Computed values

Crystal, System, Theory, Holes' deformation potential [eV]
B1 PbTe, "temperature: 600, bands: hse06, carriers: holes, doping: 19", "strained cells' levels (r2SCAN, without spin-orbit coupling)", 2.8